First-principles data

Compound  Space group  Case  Theory  Remark  Result
CaTi2N3  No. 71  (010) surface, film 6.2 angstroms in thickness  r2SCAN meta-GGA  -  density of states within about 0.2 eV of the Fermi energy 0.316 states/eV per atom
AgHg2GaSe4  No. 40  -  DFT (PBEsol)  -  average volume per atom 26.6 Å³ per atom
TiCoSi4  R-3m  (11-20) surface, 7.2 Å film  DFT (PBEsol)  -  surface formation energy 1.93 J/m^2
CaSn2Te3  No. 71  (001) surface, film 13.4 angstroms in thickness  HSE06 hybrid DFT  -  surface formation energy 0.38 J/m^2
SrLa2InN  P4/mmm  -  DFT (PBEsol)  -  density of states within about 0.4 eV of the Fermi energy 0.627 states/eV per atom
Sc5CO5  No. 12  (100) surface, film 9.4 angstroms in thickness  r2SCAN meta-GGA  -  surface formation energy 2.59 J/m^2
TaRu2In  No. 123  thallium-for-indium substitution (TlIn), 1 of 8 replaced  MACE-MPA-0+D3(BJ) (machine-learned potential)  -  energy of substitution 1.14 eV
Pd5Cu2Sb  Fmmm  Ga substituting for Sb, 1 in 4  HSE06 hybrid DFT  -  density of states within about 0.4 eV of the Fermi energy 0.284 states/eV per atom
CaAu6Zn6  No. 12  neutral gold-site vacancy (VAu) (site 1 of 3), supercell size: 26 atoms  r2SCAN meta-GGA  -  average outward breathing displacement of the defect's nearest neighbours -0.011 Å; maximum host-atom displacement 0.052 Å
Ir2Rh3  No. 11  (010) surface, film 5.7 angstroms in thickness  DFT (PBEsol)  -  work function φ 5.25 eV
Mg2Sn5  No. 127  (100) surface, film 5.2 angstroms in thickness  r2SCAN meta-GGA  doubtful: it includes the strain energy of another functional's geometry  surface formation energy 0.45 J/m^2
WMo3S2Te6  No. 8  neutral tellurium-site vacancy (VTe) (site 5 of 6), supercell size: 24 atoms, reference: pure elements  rev-vdW-DF2  doubtful: it includes the strain energy of another functional's geometry  E_f 2.85 eV
FeBi2F8  No. 12  (010) surface, film 11.0 angstroms in thickness  DFT (PBEsol)  -  electron affinity χ 3.95 eV
Ag2FeSnSe4  Pmn21  V substituting for Sn, 1 in 4  r2SCAN meta-GGA  -  energy of substitution -0.53 eV
Co4NiCu3  No. 166  -  r2SCAN meta-GGA  -  unit-cell parameter a 4.984 Å; c lattice constant 12.29 Å
Cs5AgO2Te  No. 123  neutral tellurium-on-silver antisite (TeAg), supercell size: 36 atoms  DFT (PBEsol)  -  net spin magnetic moment per cell 1 μB; largest local spin magnetic moment μ_spin 0.190 μB
AgZn2AlSe4  Fmm2  -  optPBE-vdW  -  average volume per atom 24.8 Å³ per atom
TaW2N3  No. 156  carbon-for-nitrogen substitution (CN) (site 3 of 6), 1 of 24 replaced  DFT-LDA  -  density of states within about 0.4 eV of the Fermi energy 0.596 states/eV per atom
Sc3Ru2Cu  No. 123  nickel-for-ruthenium substitution (NiRu), doped with 25% nickel  TASK  -  density of states within about 0.4 eV of the Fermi energy 0.507 states/eV per atom
CaLa5Au6  Immm  (100) surface, 7.9 Å film  DFT (PBEsol)  -  calculated Eg 0.00 eV
Y3GeTe2  P-3m1  neutral H interstitial, 24-atom cell  r2SCAN meta-GGA  -  maximum host-atom displacement 0.327 Å
holmium arsenate (HoAsO4)  No. 141  -  DFT (PBEsol)  -  largest local spin magnetic moment μ_spin 3.874 μB
MgAgCu2  I-4m2  -  DFT (PBEsol)  -  elastic tensor component C13 94.39 GPa; elastic tensor component C33 133.3 GPa; elastic tensor component C44 59.45 GPa; Voigt-Reuss-Hill Poisson ratio ν_VRH 0.368
Ga3Al3P5As  P2  Ge substituting for Al (next to 1 As and 3 P), 1 in 6  MS0  doubtful: it includes the strain energy of another functional's geometry  energy of substitution 2.45 eV
SrCa2Ga2  No. 127  neutral calcium-on-strontium antisite (CaSr), supercell size: 30 atoms  HISS  -  density of states within about 0.4 eV of the Fermi energy 0.538 states/eV per atom
Sr2Pd4PSb3  P-4m2  Sn substituting for Sb (4-fold site), 1 in 12  r2SCAN meta-GGA  -  density of states within about 0.4 eV of the Fermi energy 0.468 states/eV per atom
Mg2Au4CuSn  No. 166  -  r2SCAN+SOC  doubtful: it includes the strain energy of another functional's geometry  ΔEf -0.32 eV/atom
Ti3Sn  No. 221  zinc-for-tin substitution (ZnSn), 1 of 8 replaced  PET-OMAD-S (machine-learned potential)  -  energy of substitution 0.86 eV
RhCoPt2  R-3m  -  r2SCAN meta-GGA  -  calculated Eg 0.00 eV
BeHgS2  Pmn21  -  PET-OMat-S (machine-learned potential)  -  average volume per atom 19.7 Å³ per atom
MgHg2SeTe2  No. 8  (010) surface, film 4.5 angstroms in thickness  HSE06 hybrid DFT  -  calculated minimum vertical band gap 2.473 eV
HfZr2MoC4  R3m  (11-20) surface, 4.8 Å film  N12  doubtful  density of states within about 0.2 eV of the Fermi energy 0.513 states/eV per atom